According to r²SCAN+rVV10, La$_{5}$Se$_{5}$S$_{2}$ (C2/m) (remark: metallic, and in good metals electrons carry most of the heat) has a bulk over shear modulus of 2.30, a longitudinal sound speed of 4.32 km/s, a transverse sound speed of 2.27 km/s, a mean sound speed of 2.54 km/s, a Debye temperature of 246 K and a minimum lattice thermal conductivity of 0.52 W/(m K). At the r2SCAN level, cubic zirconium pyrophosphate (Pa$\bar{3}$) shows a bulk over shear modulus of 2.67, a longitudinal sound speed of 8.40 km/s, a transverse sound speed of 4.20 km/s, a mean sound speed of 4.71 km/s, a Debye temperature of 566 K and a minimum lattice thermal conductivity of 1.5 W/(m K). According to r2SCAN, Pd$_{9}$Te$_{4}$ (P2$_{1}$/c) (remark: metallic, and in good metals electrons carry most of the heat) has a bulk over shear modulus of 3.71, a longitudinal sound speed of 3.78 km/s, a transverse sound speed of 1.68 km/s, a mean sound speed of 1.90 km/s, a Debye temperature of 215 K and a minimum lattice thermal conductivity of 0.57 W/(m K). According to r2SCAN, RuIrGaSi (F$\bar{4}$3m) (remark: metallic, and in good metals electrons carry most of the heat) has a bulk over shear modulus of 2.81, a longitudinal sound speed of 5.58 km/s, a transverse sound speed of 2.75 km/s, a mean sound speed of 3.08 km/s, a Debye temperature of 389 K and a minimum lattice thermal conductivity of 1.1 W/(m K).